{"compound": "TMS-functionalized α-cristobalite SiO2(101) with 2.4 O-TMS and 2.4 OH per nm²", "system": "O atom (in a molecule with no bond to the surface; bonded to P; accepting an H bond from O) of intact adsorbed BuPO3H2, adsorbed at a surface density of 0.61 × 10¹⁴ per cm²", "method": "r²SCAN on r²SCAN+rVV10 geometries", "remark": "one of several forms of this termination", "ground-state QTAIM charge of O [e]": -1.49, "QTAIM charge of O in the presence of the core hole, including the hole's charge [e]": -0.83, "adsorbate Bader electron gain in the core-hole state (overstates charge transfer)": 0.11}
{"compound": "monoclinic HfO2", "space_group": "P21/c", "system": "Sr on Hf's site next to interstitial H, charge -1", "method": "r²SCAN", "QTAIM charge of a single O atom 3.0 Å away from the defect centre [e]": -1.36, "QTAIM charge of a single O atom 3.1 Å away from the defect centre [e]": -1.37, "QTAIM charge of a single Hf atom 3.1 Å away from the defect centre [e]": 2.63, "QTAIM charge of a single O atom 3.3 Å away from the defect centre [e]": -1.32, "QTAIM charge of a single O atom 3.4 Å away from the defect centre [e]": -1.34, "avg. Bader charge (2 O sites, 3.6 Å from defect center) [e]": -1.32}
{"compound": "hydroxylated α-Al2O3(0001), with 15.3 bridging OH per nm²", "system": "surface O atom (bonded to H and 2 Al, and to Al of the adsorbate; donating 2 H bonds to O; level with the adsorbate-free surface's top heavy atom; one of 3 alike) beside intact adsorbed AlI3, coverage 0.73 per nm²", "method": "r²SCAN on r²SCAN+rVV10 geometries", "ground-state QTAIM charge of O [e]": -1.56, "QTAIM charge of O in the presence of the core hole, including the hole's charge [e]": -0.99, "max–min spread in initial-state O 1s chemical shifts among like atoms [eV]": 0.09}
{"compound": "hexagonal lanthanum oxide", "space_group": "P-3m1", "system": "Hf-on-La substitution adjacent to a N-on-O substitution, charge 0, on the O site with 4 La at 2.37 to 2.45 Å, atom: O with 1 Hf at 2.02 Å and 3 La at 2.47 to 2.65 Å, 2.0 Å from the defect", "method": "r²SCAN", "O Bader charge q (ground state) [e]": -1.36, "shift in the QTAIM atomic charge of O from its value in the defect-free crystal [e]": 0.00}